Computed values

## amorphous HfO₂ surface with an OH density of 6.7 nm⁻², reaction O-H* + HfCl4 → O-HfCl3* + HCl at a full inhibitor layer of pivalic acid (bound by tBuCOOH + OH* → C5H9O2* + H2O; 3.3 per nm²), less one molecule per cell,, 1.19 nm² cell
optB88-vdW//r²SCAN+rVV10 results
remark: not checked against measurements; one patch of a glass that a learned potential made
ΔEr for non-interacting reactants going to non-interacting products: -0.69 eV

## bare molybdenum(110), reaction MoO2Br2 → MoOBr2* + O* at a full inhibitor layer of butanethiol (bound by BuSH → C4H9S* + ½ H2; 5.9 per nm²), 1.54 nm² cell
optB88-vdW//r²SCAN+rVV10 results
remark: not checked against measurements; the inhibitors move aside, over an unknown barrier
adsorbed-product state energy with respect to the isolated reactants: -1.68 eV

## 4H-SiC(0001) surface with each outermost Si atom capped by a single H, reaction Si-H* + Hf(MeCp)2Me(OMe) → Si-Hf(MeCp)2(OMe)* + CH4 (Hf(MeCp)2Me(OMe) = methoxo(methyl)bis(methylcyclopentadienyl)hafnium), 0.98 nm² cell
r²SCAN+rVV10 results
remark: not checked against measurements; on the hexagonally stacked one of this polytype's two terraces
adsorbed-product state energy with respect to the isolated reactants: 0.12 eV
ΔEr for non-interacting reactants going to non-interacting products: 0.31 eV
energy of desorption of the volatile product: 0.19 eV

## clean CoSi₂(111) surface with Si-Co-Si trilayer termination, reaction MoCl5 → MoCl4* + Cl* at a full inhibitor layer of (dimethylamino)trimethylsilane (bound by SiMe3(NMe2) → SiC5H14N* + H*; 2.7 per nm²), less one molecule per cell,, 1.10 nm² cell
rev-vdW-DF2//r²SCAN+rVV10 results
remark: not checked against measurements
adsorbed-product state energy with respect to the isolated reactants: -2.25 eV

## bare ruthenium(101̄0), reaction Hf(NMe2)4 → C8H23HfN4* + H* (by C-H scission; Hf(NMe2)4 = tetrakis(dimethylamido)hafnium), 0.92 nm² cell
r²SCAN+rVV10 results
remark: not checked against measurements; its electronic state is in doubt; r2SCAN+rVV10's magnetism here may be an artefact
adsorbed-product state energy with respect to the isolated reactants: -5.08 eV

## bare tungsten(110), reaction Mo(MeCp)(CO)2(NO) → Mo(MeCp)(CO)2(NO)* (between the inhibitors; Mo(MeCp)(CO)2(NO) = dicarbonyl(methylcyclopentadienyl)(nitrosyl)molybdenum) at a full inhibitor layer of butanethiol (bound by BuSH → C4H9S* + ½ H2; 6.1 per nm²), less one molecule per cell,, 1.48 nm² cell
rev-vdW-DF2//r²SCAN+rVV10 results
remark: not checked against measurements; the reference layer relaxed to a lower form
adsorbed-product state energy with respect to the isolated reactants: -1.58 eV

## bare copper(111), reaction Al(iBu)3 → C12H26Al* + H* (by C-H scission; Al(iBu)3 = triisobutylaluminium) at a full inhibitor layer of aniline (bound by aniline → C6H6N* + ½ H2; 5.4 per nm²), 1.48 nm² cell
r²SCAN+rVV10 results
remark: not checked against measurements; a surface atom is drawn up, over an unknown barrier; other bonds change too
adsorbed-product state energy with respect to the isolated reactants: 1.04 eV

## bare platinum(111), reaction Ru(tmm)(CO)3 → Ru(tmm)(CO)2* + CO* (Ru(tmm)(CO)3 = tricarbonyl(trimethylenemethane)ruthenium) at a full inhibitor layer of 3-hexyne (bound by hexyne → C6H9* + ½ H2; 3.0 per nm²), 1.67 nm² cell
r²SCAN+rVV10 results
remark: not checked against measurements; a surface atom is drawn up, over an unknown barrier; the inhibitors move aside, over an unknown barrier
adsorbed-product state energy with respect to the isolated reactants: 1.07 eV

## amorphous Si3N4 with 4.3 NH2 and 4.3 NH per nm², reaction N-H* + HfCl4 → N-HfCl3* + HCl at a full inhibitor layer of (3-aminopropyl)triethoxysilane (bound by APTES → SiC9H22NO3* + H*; 1.7 per nm²), 1.16 nm² cell
rev-vdW-DF2//r²SCAN+rVV10 results
remark: not checked against measurements; its edge-sharing tetrahedra may be unusually reactive; one patch of a glass that a learned potential made; other bonds change too; the reference layer relaxed to a lower form; the slab has a lower form
adsorbed-product state energy with respect to the isolated reactants: -0.77 eV
ΔEr for non-interacting reactants going to non-interacting products: 0.04 eV

## bare amorphous Al2O3, reaction Ru(dmbd)(CO)3 → Ru(dmbd)(CO)2* + CO (Ru(dmbd)(CO)3 = tricarbonyl(2,3-dimethylbutadiene)ruthenium), 1.11 nm² cell
rev-vdW-DF2//r²SCAN+rVV10 results
remark: not checked against measurements; one patch of a glass that a learned potential made
adsorbed-product state energy with respect to the isolated reactants: -0.06 eV
ΔEr for non-interacting reactants going to non-interacting products: 0.26 eV

## bare TiN(100) surface, reaction Mo(CO)6 → Mo(CO)5* + CO* at a full inhibitor layer of benzotriazole (bound by benzotriazole → C6H4N3* + ½ H2; 5.0 per nm²), less one molecule per cell,, 1.78 nm² cell
r²SCAN+rVV10 results
remark: not checked against measurements; a structure isn't fully relaxed
adsorbed-product state energy with respect to the isolated reactants: 1.34 eV

## amorphous InGaZnO₄ surface with an OH density of 6.9 nm⁻², reaction O-H* + Hf(MeCp)2Me(OMe) → O-Hf(MeCp)2Me* + MeOH (Hf(MeCp)2Me(OMe) = methoxo(methyl)bis(methylcyclopentadienyl)hafnium), 1.16 nm² cell
optB88-vdW//r²SCAN+rVV10 results
remark: not checked against measurements; one patch of a glass that a learned potential made; the slab has a lower form
adsorbed-product state energy with respect to the isolated reactants: -1.98 eV
ΔEr for non-interacting reactants going to non-interacting products: -0.92 eV
energy of desorption of the volatile product: 1.05 eV

## bare cobalt(0001), reaction HfCpCl3 → HfCl3* + C5H5* (HfCpCl3 = trichloro(cyclopentadienyl)hafnium), 0.84 nm² cell
RPBE//r²SCAN+rVV10 results
remark: not checked against measurements
adsorbed-product state energy with respect to the isolated reactants: 0.14 eV

## amorphous MoO3 with 4.1 OH per nm² (a model of molybdenum's native oxide), carrying the product of Mo(cht)(CO)3 → Mo(cht)(CO)2* + CO, reaction Mo(cht)(CO)2* + H2 → Mo(cht)(CO)(H2)* + CO, 1.46 nm² cell
optB88-vdW//r²SCAN+rVV10 results
remark: not checked against measurements; one patch of a glass that a learned potential made; the precursor's own reaction is doubtful
ΔEr for non-interacting reactants going to non-interacting products: 1.06 eV

## α-cristobalite SiO2(101) with 4.9 OCH3 per nm², reaction RuO4 → RuO4* (with its Ru=O added across a bond of the surface's Si, which opens), 1.63 nm² cell
rev-vdW-DF2//r²SCAN+rVV10 results
remark: not checked against measurements; the product is barely a minimum
adsorbed-product state energy with respect to the isolated reactants: 1.63 eV

## Ge(100) (2×1) reconstructed surface with every dimer atom capped by one H, reaction MoO2Cl2 → MoO2Cl* + Cl*, 1.28 nm² cell
rev-vdW-DF2//r²SCAN+rVV10 results
remark: not checked against measurements
reaction energy to the adsorbed products relative to the separated reactants (annealed surface): 0.10 eV